First-principles data

Compound, Symmetry, Case, Functional, Remark, Isotropic hyperfine parameter a(⁶⁹Ga) [MHz], ⁶⁹Ga anisotropic hyperfine parameter b (A∥ = a + 2b) [MHz]
wurtzite GaN, P63mc, "Sn on Ga's site next to a vacancy of Ga, charge +1, spin 3/2, about Cs symmetry, nucleus: Ga with 4 N at 1.93 to 1.95 Å, 3.91 Å from the atom with the most spin", PBEsol on HSE06 geometries, the ground state is unsure; the isotropic part lacks core polarization, -27.2, 1.07